Calculated properties

[r²SCAN with HSE06 band edges] a-Al₂O₃ with a Ca metal gate (remark: a learned potential made the glass; doubtful): hole Schottky barrier = 5.11 eV
[r²SCAN+rVV10 with HSE06 band edges] P63/mmc Hf(10-10) on 4H SiC(10-10) (remark: this method failed a lab check: a barrier's change between two metals on one substrate): electron Schottky barrier = 1.59 eV, hole Schottky barrier = 1.55 eV
[r²SCAN+rVV10] P6₃mc BeO(10-10) grown on P-3m1 Rb₂PtC₂(11-20), lattice match 2: interfacial work of separation = 0.573 J/m2, minimum atom–atom distance between film and substrate = 2.53 Å, dipole potential step across the interface = 1.15 eV
[r²SCAN+rVV10 with HSE06 band edges] Fm-3m Al(100) deposited on R-3m B₆O(10-11) (remark: this method failed a lab check: a barrier's change between two metals on one substrate): electron Schottky barrier = 0.865 eV, hole Schottky barrier = 1.94 eV
[r²SCAN+rVV10 with HSE06 band edges] RuAl(110)/1L Sb₂Te₃ junction (remark: the sheet didn't stay whole; this method failed a lab check: a barrier's change between two contacts, against spectra): electron Schottky barrier = -0.132 eV, hole Schottky barrier = 0.866 eV
[DFT (r2SCAN)] BeGa2SiAs4 [I-4]: in-plane strain for the best match to the Si(001) substrate without symmetry breaking = 1.0 %, minimum matching area on Si(001) within 2% lattice mismatch = 30 Å², ε_misfit for the best simple lattice match to Si(001) without symmetry breaking = 1.0 %, in-plane strain for the best simple epitaxial match to the silicon (001) substrate = 1.0 %
[r²SCAN+rVV10 with HSE06 band edges] P2₁/c La₂SiO₅(100)/C2/c Ta₂O₅(110) interface: VBO (La₂SiO₅ relative to Ta₂O₅) = -0.0324 eV, CBO (La₂SiO₅ relative to Ta₂O₅) = 1.52 eV
[r²SCAN+rVV10 with HSE06 band edges] Pna2₁ MgGeN₂(010)/P6₃mc GaN(11-20) interface: VBO (MgGeN₂ relative to GaN) = -0.644 eV, CBO (MgGeN₂ relative to GaN) = 0.322 eV
[DFT (r2SCAN)] BP(001) contacted by Ba: interface energy per unit area = -1.32 J/m2
[hybrid DFT (HSE06)] 4H-zinc sulfide: theoretical minimum vertical gap between the valence and conduction bands = 3.41 eV [measured: band gap 3.85 eV (4H)]
[DFT (r2SCAN)] Mg4Zn4TeS7 [F-43m]: G-modulus = 25 GPa, Young's modulus E = 67 GPa
[r²SCAN+rVV10 with HSE06 band edges] Cmcm YGe₃(010) deposited on P-4m2 AlGaAs₂(001) [zincblende (100)] (remark: this method failed a lab check: a barrier's change between two metals on one substrate): electron Schottky barrier = 0.951 eV, hole Schottky barrier = 0.799 eV
[r²SCAN+rVV10 with HSE06 band edges] Fm-3m SrO(100)/R-3c CaCO₃(10-14) interface: VBO (SrO relative to CaCO₃) = 1.51 eV, CBO (SrO relative to CaCO₃) = -0.846 eV
[r²SCAN+rVV10 with HSE06 band edges] P-3m1 MgBr2(0001) on Ibam SiS2(110): VBO (MgBr₂ relative to SiS₂) = -1.03 eV, CBO (MgBr₂ relative to SiS₂) = 0.552 eV
[DFT (r2SCAN)] CaHfO3 [R3c]: ρ_calc = 6.81 g/cm³, ΔE vs. competing phases = 16 meV atom⁻¹, energy of cohesion = 7.03 eV atom⁻¹
[r²SCAN with HSE06 band edges] a-ZrO₂ with a BaPt metal gate (remark: a learned potential made the glass; doubtful): hole Schottky barrier = 4.33 eV